Simulation summary

When Ca3YSn12 [P4/mmm] is calculated with r2SCAN meta-GGA, the DOS at E_F is 0.37 per eV per atom.

When CuMnTe4O10 [P42/nbc] is calculated with r2SCAN+U, the zz component of the Cu electric-field-gradient tensor in its principal axis system is -16.3 ×10²¹ V/m², the (V_xx − V_yy)/V_zz at the Cu site is 0.02, the magnitude of the Cu quadrupole coupling constant is 86.7 MHz, the highest Cu NQR frequency is 43.4 MHz, the zz component of the Mn electric-field-gradient tensor in its principal axis system is -3.42 ×10²¹ V/m² and the (V_xx − V_yy)/V_zz at the Mn site is 0.29.

When Cu7Ag [P4/mmm] is calculated with r2SCAN meta-GGA, the copper 3d density of states at the Fermi energy per eV per copper atom is 0.10 and the silver 4d density of states at the Fermi energy per eV per silver atom is 0.063.

We ran r2SCAN meta-GGA on Nb4W3 [Cm] and found that its volume is 17.0 Å^3/atom.

When CuSb2F8 [C2/m] is calculated with r2SCAN+U+rVV10, the F 2p orbital occupancy per atom is 5.6 and the DOS-weighted average of E − E_VBM over occupied F 2p states is -3.68 eV.

We ran r2SCAN meta-GGA on Mg4Au5Sb [P4/mmm] (remark: metallic, and in good metals electrons carry most of the heat) and found that its bulk/shear modulus ratio is 4.60, its longitudinal elastic wave velocity (v_l) is 3.26 km/s, its S-wave velocity V_S is 1.34 km/s, its mean sound velocity v_m is 1.51 km/s, its Debye temperature (Θ_D) is 170 K and its glass limit of κ_lat is 0.47 W/(m·K).

We ran r2SCAN+U on RbTl2NpF8 [I-4m2] and found that its d_NN(Np–F) is 2.20 Å, its d_NN(Rb–F) is 2.82 Å and its d_NN(Tl–F) is 2.82 Å.

When MgIrSn [Pnma] is calculated with r2SCAN meta-GGA, the d_NN(Ir–Sn) is 2.62 Å and the d_NN(Mg–Ir) is 2.74 Å.

We ran r2SCAN meta-GGA on LaYPd4Ge2 [P-6m2] and found that its ε_2 at 0.5 eV excluding the intraband (Drude) term is 41, its ε_2 at 0.75 eV excluding the intraband (Drude) term is 20, its ε_2 at 1 eV excluding the intraband (Drude) term is 14, its ε_2 at 1.25 eV excluding the intraband (Drude) term is 8.6, its ε_2 at 1.5 eV excluding the intraband (Drude) term is 6.7 and its ε_2 at 2 eV excluding the intraband (Drude) term is 6.9.

We ran r2SCAN+rVV10 on KAuSe2 [P4/mbm] and found that its bulk modulus B is 28 GPa.

When Zr3Ni2Zn3 [P-62m] is calculated with r2SCAN meta-GGA, the ε_2 at 3 eV excluding the intraband (Drude) term is 13 and the ε_2 at 5 eV excluding the intraband (Drude) term is 7.1.

We ran r2SCAN meta-GGA on Cr4SbSe8 [R-3m] and found that its local magnetic moment on Sb is 0.04 Bohr magnetons.

When ZnScVO4 [C2/m] is calculated with r2SCAN+U, the electron effective mass m_n* (density of states) is 2.1 m0, the conduction-band effective DOS at 300 K is 7.6e+19 per cm³, the energy separation to the next conduction band of the same spin is 0.03 eV, the hole effective mass m_p* is 6.8 m0, the density of states effective mass of holes is 7.8 m0 and the effective valence band density of states (300 K) is 5.5e+20 per cm³.

We ran HSE06 hybrid DFT on C8H4FNO2 [P21/c] and found that its calculated bandgap is 2.80 eV.

We ran r2SCAN meta-GGA on NiPt5 [C2/m] and found that its logarithmic derivative of the magnetic moment with respect to volume is 1.48 and its bulk modulus −V(∂P/∂V) is 247 GPa.

When ErAgSe2 [P212121] is calculated with HSE06 hybrid DFT (remark: 4f levels left out), the calculated minimum vertical gap between the valence and conduction bands is 2.03 eV.